Calculated properties

According to r²SCAN+rVV10, SiTe (R3m) has a ρ of 5.20 g/cm³, a decomposition energy (negative if stable) of 317 meV per atom, a crystal binding energy relative to isolated atoms of 3.41 eV/atom and a D(E$_{F}$) of 0.03 per eV per atom.

At the r²SCANh level, MoAl$_{35}$As$_{18}$P$_{18}$ (Pm) shows a ρ of 3.14 g/cm³ and a decomposition energy (negative if stable) of 50 meV per atom.

According to r²SCAN+rVV10, Al$_{2}$SbP (P$\bar{4}$m2) has a ρ of 3.50 g/cm³, a decomposition energy (negative if stable) of 75 meV per atom and a crystal binding energy relative to isolated atoms of 3.87 eV/atom.

Experimentally, Lu2Si2O7 (C2/m) has a density of 6.23 g/cm³ (thortveitite type, monoclinic). At the r²SCAN+rVV10 level, Lu$_{2}$Si$_{2}$O$_{7}$ (C2/m) shows a ρ of 6.25 g/cm³, a decomposition energy (negative if stable) of -20 meV per atom and a crystal binding energy relative to isolated atoms of 7.02 eV/atom.

According to DFT-r2SCAN, TcNi2 (Immm) has a ρ of 10.25 g/cm³, a decomposition energy (negative if stable) of 70 meV per atom, a crystal binding energy relative to isolated atoms of 5.17 eV/atom and a D(E$_{F}$) of 0.71 per eV per atom.

At the DFT-r2SCAN level, In$_{6}$TeO$_{12}$ (R$\bar{3}$) shows a ρ of 7.16 g/cm³, a decomposition energy (negative if stable) of 4 meV per atom and a crystal binding energy relative to isolated atoms of 4.39 eV/atom.

At the r²SCAN+rVV10 level, intermetallic TaNi$_{5}$ (Cmmm) shows a ρ of 11.54 g/cm³, a decomposition energy (negative if stable) of 28 meV per atom, a crystal binding energy relative to isolated atoms of 5.68 eV/atom and a D(E$_{F}$) of 0.72 per eV per atom.

At the DFT-r2SCAN level, MgZnO$_{2}$ (magnesium zinc oxide) (I4$_{1}$/amd) shows a ρ of 5.31 g/cm³, a decomposition energy (negative if stable) of 46 meV per atom and a crystal binding energy relative to isolated atoms of 4.47 eV/atom.

At the DFT-r2SCAN level, Li4Hf2Si3O12 (R-3c) shows a ρ of 4.41 g/cm³, a decomposition energy (negative if stable) of 91 meV per atom and a crystal binding energy relative to isolated atoms of 6.20 eV/atom.

When GeSe (Pnma) is measured, the density is 5.6 g/cm³ (orthorhombic, 298 K). According to optB86b-vdW, α-GeSe (Pnma) has a ρ of 5.42 g/cm³ and a decomposition energy (negative if stable) of 6 meV per atom.

According to DFT-r2SCAN, RbAgHfTe$_{3}$ (rubidium silver hafnium telluride) (P2$_{1}$/m) has a ρ of 6.33 g/cm³, a decomposition energy (negative if stable) of -5 meV per atom and a crystal binding energy relative to isolated atoms of 3.72 eV/atom.

According to DFT-r2SCAN, intermetallic Hf$_{2}$OsRh (Fm$\bar{3}$m) has a ρ of 15.75 g/cm³, a decomposition energy (negative if stable) of 39 meV per atom, a crystal binding energy relative to isolated atoms of 7.39 eV/atom and a D(E$_{F}$) of 0.80 per eV per atom.

At the DFT-r2SCAN level, TiNbGaC (titanium niobium gallium carbide) (P$\bar{3}$m1) shows a ρ of 6.58 g/cm³, a decomposition energy (negative if stable) of 27 meV per atom, a crystal binding energy relative to isolated atoms of 6.13 eV/atom and a D(E$_{F}$) of 0.33 per eV per atom.

According to DFT-r2SCAN, Pb$_{5}$Hf$_{2}$Ti$_{3}$O$_{15}$ (lead hafnium titanium oxide) (Pmm2) has a ρ of 8.75 g/cm³, a decomposition energy (negative if stable) of 20 meV per atom and a crystal binding energy relative to isolated atoms of 5.96 eV/atom.

According to DFT-PBEsol, CeIr2 (Fd-3m) has a ρ of 16.34 g/cm³, a decomposition energy (negative if stable) of -127 meV per atom and a D(E$_{F}$) of 1.68 per eV per atom.

According to r²SCAN+rVV10, Ba$_{3}$ZrO$_{5}$ (barium zirconium oxide) (I4/mcm) has a ρ of 5.86 g/cm³, a decomposition energy (negative if stable) of 148 meV per atom and a crystal binding energy relative to isolated atoms of 6.15 eV/atom.